Simulation summary

At the GGA-PBEsol level, BeHg4S5 (P3m1, no. 156) shows a theoretical band gap of 0.00 eV. At the PET-MAD-S 1.6 (machine-learned potential) level, Ta4IrZn3 (Pmmm) (remark: without LO-TO splitting) shows a top zone-centre optical mode of 222 cm⁻¹. According to rVV10, CH7Al3O (P-1, no. 2) (on the lattice of CH7Ga3O) has a mean NN distance of 1.525 Å and an avg. 1NN shell distance (Al site) of 1.645 Å. According to RPA@r2SCAN, Li2ZnSn (F-43m, no. 216) (remark: doubtful: it includes the strain energy of another functional's geometry) has a formation energy per atom of -0.36 eV atom⁻¹. According to GGA-PBEsol, CoCuAuNi2 (P4mm, no. 99) (+1.6% biaxial strain in the (001) plane, other dimensions held) has a D(E) averaged from about 0.2 eV below to about 0.2 eV above E_F of 1.024 states/eV per atom, a spin polarisation in the vicinity of the Fermi level of -57.57 %, a largest atomic spin magnetic moment of 1.829 μ_B, a strain energy of 7.983 meV per atom and a mean in-plane stress (negative in compression) of 6.272 GPa. At the SevenNet-l3i5 (machine-learned potential) level, TaCo2Ni (I-4m2) (+1.5% shear strain between [100] and [001]) shows a strain energy of 0.710 meV per atom and a shear stress of 1.236 GPa. At the rev-vdW-DF2 level, CuC2N3 (Cmcm, no. 63) (+3.6% shear strain between [001] and [100]) shows an average electron effective mass of 0.38 mₑ. At the r2SCAN+rVV10+SOC level, OsO2F4 (P61, no. 169) (+1% biaxial strain in the (0001) plane) (remark: doubtful) shows an average electron effective mass of 6.40 mₑ. According to LAK, Ni2SSe (P-4m2) (on the lattice of Pt2SSe) (remark: doubtful) has a magnetic moment per atom of 0.35 μB per atom. At the MACE-MPA-0 (machine-learned potential) level, TiAlO3 (R-3) shows a volume of 9.7 A^3/atom. At the HSE level, Pb2AlTaO6 (Fm-3m, no. 225) shows a theoretical band gap of 3.78 eV. At the PET-OMat-S (machine-learned potential) level, Sc3Ir4Zn (R-3m) shows a formation energy per atom of -0.82 eV atom⁻¹. At the RS-DDH level, Ba2CdWO6 (Fm-3m, no. 225) (on the lattice of Ba2ZnWO6) shows a theoretical band gap of 4.72 eV. At the r²SCAN level, KAg2PSe4 (I222) shows a crystal density of 4.758 g/cm^3, a mean NN distance of 2.458 Å, a unit cell dimension a of 6.897 Å, a lattice parameter b of 7.226 Å, a lattice constant c of 8.425 Å and an average nearest-neighbor distance at the 2-coordinate Ag site of 2.577 Å. According to r²SCAN, In4Pd6SnPb (C2/m, no. 12) (+1% biaxial strain in the (100) plane) has a unit cell dimension a of 13.97 Å, a lattice parameter b of 4.693 Å, a lattice constant c of 8.259 Å, a crystal density of 10.75 g/cm^3, a mean NN distance of 2.789 Å and a min. Pd–1NN distance of 2.723 Å. At the v2-sregTM level, IrCo2Cu2Al (Imm2, no. 44) shows a magnetic moment per atom of 0.55 μB per atom.